Calculated properties

Task: estimate the r²SCAN result for TbNi2B2C (I4/mmm, #139).
Answer: interband ε2 averaged over 800–2500 nm 20

Q: What does r²SCAN give for Pd2CuAu3 (Cmmm, #65)?
A: The interband ε2 averaged over 800–2500 nm is 24.

Task: estimate the r²SCAN result for YNiSi3 (I4mm, #107).
Answer: interband ε2 averaged over 800–2500 nm 38

Q: What does r²SCAN give for Ti2AuGa3 (Imm2, #44)?
A: The interband ε2 averaged over 800–2500 nm is 39.

Q: What does r²SCAN give for Ca4Al2N (I41/amd, #141)?
A: The interband ε2 averaged over 800–2500 nm is 12.

Task: estimate the r²SCAN result for Hf2TiB2 (Immm).
Answer: interband ε2 averaged over 800–2500 nm 37

Task: estimate the r²SCAN result for B2 ScAg (Pm-3m).
Answer: interband ε2 averaged over 800–2500 nm 15

Q: What does r²SCAN give for Zr3Ru4Zn (P4/mmm, #123)?
A: The interband ε2 averaged over 800–2500 nm is 22.

Q: What does r²SCAN give for Ta2NbIr3 (Imma)?
A: The interband ε2 averaged over 800–2500 nm is 44.

Q: What does r²SCAN give for Hf5Ru4Ir (P4/mmm)?
A: The interband ε2 averaged over 800–2500 nm is 30.

Q: What does r²SCAN give for VCr2Mn (Immm, #71)?
A: The interband ε2 averaged over 800–2500 nm is 25.

Q: What does r²SCAN give for Ba2Ir5B4 (Fmmm, #69)?
A: The interband ε2 averaged over 800–2500 nm is 19.

Q: What does r²SCAN give for Sr2PdAl6 (P-3m1, #164)?
A: The interband ε2 averaged over 800–2500 nm is 47.

Q: What does r²SCAN give for Zr3Ir2CuAl3 (P-62m, #189)?
A: The interband ε2 averaged over 800–2500 nm is 36.

Task: estimate the r²SCAN result for Zr4AuZn (P4/mmm, #123).
Answer: interband ε2 averaged over 800–2500 nm 37

Q: What does r²SCAN give for Ba2Ir2As2N (P-1, #2)?
A: The interband ε2 averaged over 800–2500 nm is 21.

Task: estimate the r²SCAN result for Ti4C2AsTe (P-6m2).
Answer: interband ε2 averaged over 800–2500 nm 33

Task: estimate the r²SCAN result for HfCoB3 (Cmcm, #63).
Answer: interband ε2 averaged over 800–2500 nm 28

Task: estimate the r²SCAN result for Li2Y2Ge3 (Cmcm).
Answer: interband ε2 averaged over 800–2500 nm 21

Q: What does r²SCAN give for Sc3Ru (Pnma, #62)?
A: The interband ε2 averaged over 800–2500 nm is 40.

Q: What does r²SCAN give for Pd4Pt2Cu3 (C2/m, #12)?
A: The interband ε2 averaged over 800–2500 nm is 49.

Task: estimate the r²SCAN result for SrCaAl2Si2 (P-3m1, #164).
Answer: interband ε2 averaged over 800–2500 nm 9.5

Task: estimate the r²SCAN result for Hf2Pd3Hg (P4mm).
Answer: interband ε2 averaged over 800–2500 nm 16

Q: What does r²SCAN give for HfIr2 (C2/m, #12)?
A: The interband ε2 averaged over 800–2500 nm is 35.